## Al2Pt3La(110) (Cmcm, #63), 19.0 Å thick layer
MACE-MPA-0 (machine-learned potential) results
surface energy γ: 1.3 J/m²

## PdPt5B4 (C2)
r²SCAN results
polycrystalline shear wave velocity: 2.231 km/s
θD from elastic constants: 324.2 K

## GaNi2Pt(100) (I-4m2, #119), 7.5 Å thick layer
r²SCAN results
DOS within ~0.2 eV of EF: 1.188 states/eV per atom

## ordered Ge0.375Si0.625 (I-42m, #121), substitutional phosphorus on the germanium site (site 1 of 2), 1/12 substitution
LDA results
remark: doubtful: it includes the strain energy of another functional's geometry
substitution energy: 0.2 eV